Calculated properties

A (1 1 1) slab of inverse perovskite Sc<sub>3</sub>InN was studied in r²SCAN, where its vacuum work function equals 4.2 eV.